{"compound": "α-cristobalite SiO2(101) with 4.9 single silanols per nm²", "system": "etch step (*O)3Sn(OH) + HF(g) → (*O)3SnF + H2O(g) (HF replacing OH; Sn in place of the reacting Si atom), 1.63 nm² cell", "method": "RPBE//r²SCAN+rVV10", "remark": "not checked against measurements", "reaction energy (from the separated reactants to the separated products) [eV]": -0.25, "reaction energy (from the separated reactants to the adsorbed products, before desorption) [eV]": -0.61, "desorption energy of the gaseous product [eV]": 0.36}
{"compound": "Cl at the Mo(110)/TaN(0001) coincidence interface with Ta-terminated WC-type TaN", "system": "Γ = 1/1.05 atoms/nm², 15:14 interface supercell, twisted by 0.4°, TaN lattice strained 1.4% and -0.7%", "method": "GGA-PBEsol", "remark": "not checked against measurements; an idealized interface, with no sites tried inside the TaN", "segregation energy from a substitutional site in bulk Mo (negative if bound) (most stable site) [eV]": -0.40}
{"compound": "the reaction SiH4* → SiH3* + H* on Si-terminated C49-TiSi2(021) (axes a < c < b)", "method": "optB88-vdW//rev-vdW-DF2", "remark": "the same calculation in rev-vdW-DF2 missed its lab check", "activation barrier from the adsorbed reactant [eV]": 0.15, "energy of the transition state relative to the gas-phase reactant [eV]": -0.06}
{"compound": "HfO2:(Gd,Ta) in the polar Pca2₁ phase, on 6.25% and 6.25% of cation sites respectively", "system": "zero stress, single Hf28Gd2Ta2O64 SQS, single domain, axis 1 ∥ long axis, axis 3 ∥ P (fluorite reference)", "method": "r²SCAN", "remark": "not checked against measurements", "piezoelectric constant d33 [pm/V]": -1.8, "piezoelectric constant d31 [pm/V]": -4.2, "piezoelectric constant d32 [pm/V]": -1.7, "piezoelectric constant d15 [pm/V]": -3.3, "piezoelectric constant d24 [pm/V]": 7.2, "piezoelectric constant d33,f of a clamped film (along c) [pm/V]": -3.49}